compound  system  functional  remark  log10 θeq of the intact molecule at 250 °C, neglecting reactions
a-SiO2 (4.1 OH/nm²)  bis(acetylacetonato)dicarbonylruthenium adsorbed on a full inhibitor layer of bis(dimethylamino)dimethylsilane (bound by SiMe2(NMe2)2 + H* → SiC4H12N* + C2H7N; 2.1 per nm²), 1.45 nm² cell, gas at 10 Pa  transition-state theory on optB88-vdW//r²SCAN+rVV10  not checked against measurements; one patch of a glass that a learned potential made; the slab has a lower form; with estimated vibrations  -5.1